Simulation summary

| Formula | Case | Theory | Remark | Result |
|---|---|---|---|---|
| gas-phase dissociative electron attachment e⁻ + AlMe2(NH2) → AlMe(NH2) + CH3⁻ | - | PBE0-D3(BJ)//ωB97X-D3(BJ) | not checked against measurements | thermochemical reaction threshold ΔE(0 K) 3.50 eV |
| AlN(0001) (top-layer Al sites: 75% Al-NH2, 25% Al-NH3) | etch step *Al + *NH2 + HCl(g) → *Al-Cl + NH3(g) (HCl turning NH2 into NH3), computational cell spanning 1.00 nm² in the surface plane | RPBE//r2SCAN+rVV10 | not checked against measurements; the polar slab has an unscreened field | rxn energy (sep. reactants → sep. products, best site found) -1.01 eV; reaction energy ΔEr (free reactants to adsorbed products, desorption excluded) -0.65 eV |
| clean (110) facet of W | tetrakis(ethylmethylamido)hafnium adsorbed on a full inhibitor layer of bis(dimethylamino)dimethylsilane (bound by SiMe2(NMe2)2 → SiC4H12N* + C2H6N*; 1.3 per nm²), cell footprint 1.48 nm² | transition-state theory on r2SCAN+rVV10 | not checked against measurements; with estimated vibrations | log10 of the molecular desorption rate constant in s⁻¹ at 150 °C 11.7 |
| *SiCl3 → *SiCl2 + *Cl over Cu(111) | - | rev-vdW-DF2 | this method missed its lab check | intrinsic activation energy of the surface step, from the adsorbed reactant 0.23 eV |
| perovskite SrTiO3 with 6 La for Sr and 6 Al for Ti in 8 formula units | one quasi-random cell, stress-free | LDA | not checked against measurements | ΔE vs. 0.25 SrTiO3 (perovskite) + 0.75 LaAlO3 (perovskite) 37.0 meV per formula unit |
| Si(100)-(2×1):H with one H per dimer atom | reaction PH3 → PH2* + H* (opening one of the surface's Si-Si bonds), 1.18 nm² periodic slab, gas held at 10 Pa | transition-state theory on rev-vdW-DF2//r2SCAN+rVV10 | this method missed its lab check on sticking probabilities; the product can fall back, so it assumes a further step that takes 1 s | log10 of net reaction events per site per second at 150 °C, disregarding competing reactions -14.1; log10 of net reaction events per site per second at 250 °C, disregarding competing reactions -11.1; log10 of net reaction events per site per second at 350 °C, disregarding competing reactions -9.4; log10 of net reaction events per site per second at 450 °C, disregarding competing reactions -9.2 |
| amorphous HfO2 film surface with an areal OH density of 6.7/nm² | reaction BuCCH → C6H9* + H* (by C-H scission; BuCCH = 1-hexyne), cell footprint 1.19 nm² | optB88-vdW//r2SCAN+rVV10 | not checked against measurements; one patch of a glass that a learned potential made | energy of the adsorbed products relative to the separated reactants -0.33 eV |
| initially bare Si0.5Ge0.5(100), with buckled dimers (p(2×2)), after adsorbing 1.6 Br per nm² | simulation cell with a 1.23 nm² cross-section parallel to the surface | r2SCAN+rVV10 | one random arrangement of the alloy; this method missed its lab check on level shifts | E_VBM − E_vac for the upper half of the slab -5.54 eV; vacuum-referenced CBM projected on the upper half of the slab -4.90 eV |
| c-indium sesquioxide | Zr_In defect, In site with C2 symmetry, charge state +1, free-carrier scattering neglected | PBEsol (partly with r2SCAN force constants) + T-matrix and Boltzmann transport | the same calculation in r2SCAN missed its lab check on dopants that give free carriers; the defect's scattering is probably a little low | kL (300 K, defect conc. 1e17 cm⁻³) 12.8 W m-1 K-1; lattice thermal conductivity at room temperature for a defect concentration of 1 × 10¹⁸ cm⁻³ 12.8 W m-1 K-1; lattice thermal conductivity κl (300 K, 1e19 defects/cm³) 12.8 W m-1 K-1; lattice contribution to the thermal conductivity at room temperature with 1 × 10²⁰ defects per cm³ 12.5 W m-1 K-1; κL at room temperature with 1 × 10²¹ defects/cm³ 10.7 W m-1 K-1 |
| the aqueous oxidation of the Si-C bond of Si(OH)3-CH3 (a cluster model of a low-k organosilicate) by H2O2 | 3 further explicit waters, etchant at 1 mol/L, multistep oxidation | ωB97M-V/SMD//B3LYP-D4 | this method missed its lab check; probably too high, as this functional overestimates saddles with a long O-O bond | electronic energy of the second transition state relative to the separated reactants (C-O forms, Si-C breaks and O-O breaks) 113.7 kJ/mol |
| amorphous In-Ga-Zn oxide (In:Ga:Zn = 1:1:4) | Zn atom (bonded to 4 O; 3.37 Å from the defect) at an O vacancy holding one H (charge +1; as H on metal; the missing O was bonded to 1 Ga and 3 Zn; nearest metals Ga at 1.7 Å, Zn at 1.9 Å, Zn at 2.5 Å, Zn at 2.6 Å and Zn at 3.2 Å) | r2SCAN | not checked against measurements; a learned potential made the glass; includes a lasting rearrangement of the glass; without the cell's charged background, about 0.2 eV higher per unit of positive charge; with the core hole its sign may differ | initial-state Zn 1s core-level shift (CLS) from the mean Zn binding energy in the defect-free film -0.35 eV; Zn 1s binding energy shift in the initial-state approximation, relative to the same atom without the defect -0.22 eV |
| hydroxylated wurtzite ZnO(0001) (5.6 bridging OH/nm²) | band of the skeletal bend at Mo bonded to Cl and four O (mixed with the Zn-O stretch of O bonded to Mo and Zn; the higher in wavenumber of 2 such; one mode per cell) at the reacting site after the step O-H* + MoO2Cl2 → O-MoO2Cl* + HCl, cell covering 1.1 square nanometres | PBEsol | such values missed their lab check in r2SCAN+rVV10; the slab has an unscreened polarization field; the product may have lower forms | harmonic frequency ω 412 cm^-1 |